Task: estimate the BLYP result for the (110) facet of Heusler Ni2CuSb (thickness t = 8.3 Å).
Answer: work function Φ 4.10 eV

Task: estimate the r²SCAN+rVV10 result for the (100) facet of CaPd4In2 (space group P42/mnm) (thickness t = 3.9 Å).
Answer: work function Φ 4.21 eV

Task: estimate the r2SCAN result for the (0001) facet of ScTi3In3 (space group P63/m) (thickness t = 7.0 Å).
Answer: work function Φ 4.26 eV

Q: What does GAM give for a thin (110)-oriented layer of CaZnIn4 (~13 Å thick, indexed on the ordered crystal's axes, outermost Ca replaced by Sr)?
A: The work function Φ is 3.28 eV.

Q: What does HSE06 give for the (10-10) facet of YNi2Ge (space group P63/mmc) (thickness t = 3.5 Å)?
A: The work function Φ is 3.33 eV.

Q: What does HSE06 give for the (001) facet of Ba3CaMg (space group Cmcm) (thickness t = 9.3 Å)?
A: The work function Φ is 2.48 eV.

Task: estimate the HSE03+SOC result for the (11-20) facet of TiIrPt (space group P63/mmc) (thickness t = 8.7 Å).
Answer: work function Φ 4.93 eV

Q: What does WC give for a thin (100)-oriented layer of BaMgAu2Zn (approximately 9 Å thick)?
A: The work function Φ is 2.79 eV.

Q: What does r²SCAN+D3(BJ)-ATM give for the (001) facet of CaCuO2 (space group Cmcm) (thickness t = 5.7 Å)?
A: The work function Φ is 3.63 eV.

Q: What does PBEsol give for the (110) facet of TiAu2Al (space group P4/mmm) (thickness t = 6.5 Å)?
A: The work function Φ is 4.47 eV.

Task: estimate the rMS-RPBEl result for a thin (010)-oriented layer of CaY2Te3 (thickness of about 9 Å, with substitution of the outermost Ca by Pb).
Answer: work function Φ 2.89 eV

Task: estimate the r2SCAN result for the (110) facet of MgZr4Zn (space group P4/mmm) (thickness t = 4.4 Å).
Answer: work function Φ 3.78 eV

Q: What does r2SCAN give for the (110) facet of Hf2VPt (space group P4/mmm) (thickness t = 9.2 Å)?
A: The work function Φ is 4.04 eV.

Q: What does r²SCAN+rVV10 give for the (110) facet of TaRu2In (space group P4/mmm) (thickness t = 4.5 Å)?
A: The work function Φ is 4.66 eV.

Q: What does HSE06 give for a thin (001)-oriented layer of Ag4Cu (thickness ≈ 11 Å, indexed as {103} in the underlying tetragonal cell)?
A: The work function Φ is 4.06 eV.

Q: What does PBEsol give for a thin (100)-oriented layer of ScHfSn (film thickness ca. 8 Å, Miller indices {110} in the underlying tetragonal lattice, Lu substitution at the outermost Sc positions)?
A: The work function Φ is 3.84 eV.

Task: estimate the PBEsol result for the (11-20) facet of Co2Pt2Ni3 (space group R-3m) (thickness t = 5.2 Å).
Answer: work function Φ 4.84 eV

Q: What does r2SCAN give for the (100) facet of CoPdSi (space group P4/nmm) (thickness t = 7.0 Å)?
A: The work function Φ is 4.76 eV.

Task: estimate the r2SCAN result for the (100) facet of GdTe2 (space group P4/nmm) (thickness t = 6.6 Å).
Answer: work function Φ 4.39 eV

Task: estimate the r²SCAN+SOC result for the (110) facet of Ta8Au (space group I4/mmm) (thickness t = 6.8 Å).
Answer: work function Φ 4.75 eV

Task: estimate the HSE06 result for a thin (101)-oriented layer of Zr6C2N (thickness ≈ 10 Å, indexed as {301} in the underlying tetragonal cell) (remark: doubtful: this k-mesh is coarse for a metal).
Answer: work function Φ 3.13 eV

Task: estimate the r²SCAN+SOC result for the (10-10) surface of Nb2Ru (space group P-3m1) (3.9 Å film).
Answer: work function Φ 3.95 eV

Q: What does r2SCAN give for a (110) film of TaPt5 (about 14 Å thick ({311} on the underlying cubic axes), with Rh for the outermost Pt)?
A: The work function Φ is 4.88 eV.

Task: estimate the HSE06 result for the (101) surface of Ti4CuBi2 (space group I4/mcm) (6.5 Å film).
Answer: work function Φ 3.74 eV